Simulation summary

Silver-site niobium (Nb$_\text{Ag}$) in delafossite silver indium oxide [R$\bar{3}$m] (substitution level 1/7) was studied in rVV10 (remark: doubtful: the moment doesn't fit the electron count, so bands are partly filled on this k-mesh), where its net spin moment of the cell equals 2.577 μB and its largest spin moment on one atom equals 1.639 μB.